First-principles data

clean TiN(100) surface, tricarbonyl(trimethylenemethane)ruthenium adsorbed on a full inhibitor layer of benzaldehyde (bound by benzaldehyde → benzaldehyde*; 2.2 per nm²), less one molecule per cell,, 1.78 nm² cell by r²SCAN+rVV10 -> shortest distance from the molecule's O to the surface's Ti 2.34 Å, height of the precursor's Ru above the undisturbed layer's top heavy atom 0.4 Å, net Bader charge of the adsorbed molecule -0.09 e